Calculated properties

DFT (r2SCAN) predicts that the (101) surface of Hf3B3C (Cmcm) has a specific surface energy of 2.46 J/m2.

hybrid DFT (HSE06) gives Ba(BF4)F (Pmn2_1, no. 31) a calculated band gap Eg of 10.18 eV.

r2SCAN+rVV10 gives YSc3O6 (P21/m) an average volume per atom of 11.4 Å³ per atom.

DFT (r2SCAN) predicts that Sr3Ga2P4 (C2/c) has a G of 32 GPa and a modulus of elasticity in tension of 79 GPa.

DFT (r2SCAN) gives the point defect C_i in In2AlN3 (Cmc2_1, no. 36) (remark: may include the filling of a band) a C binding energy (one added atom) of -4.70 eV.

DFT (r2SCAN) predicts that SnTe3 (P2_1/m, no. 11) has a theoretical density of 5.90 g/cm³, an energy above the convex hull of competing phases of 62 meV/atom, an E_coh of 2.58 eV/atom and an electronic DOS g(EF) of 0.04 per eV per atom.

r2SCAN with independent particles and HSE06's gap, at long wavelengths predicts that Ba2PtO3 (Imm2, no. 44) (gap: HSE06, wavelength: 589, thickness: 500) has a zero-frequency IPA refractive index n(0) of 2.28 and a long-wavelength birefringence in the independent-particle approximation of 0.190.

hybrid DFT (HSE06) gives PdGe32Si31 (P-43m, no. 215) a calculated band gap Eg of 0.00 eV.